α-cristobalite SiO2(101) surface with 4.9 single silanol groups/nm², reaction O-SiHCl2* + H2O2 → O-SiHCl(OOH)* + HCl (co-reactant's ligand exchange; following O-H* + SiHCl3 → O-SiHCl2* + HCl; the grafted Si is bonded to one O of the surface), 1.63 nm² cell | transition-state theory on HSE06-D3(BJ)//r2SCAN+rVV10 with a ωB97M-V cluster correction (remark: r2SCAN+rVV10 missed its lab check on barriers; a higher saddle may lie on the way) | common logarithm of the rate coefficient in s⁻¹ for reaction from the adsorbed state at T = 300 °C 5.7 | common logarithm of the rate coefficient in s⁻¹ for reaction from the adsorbed state at T = 400 °C 6.4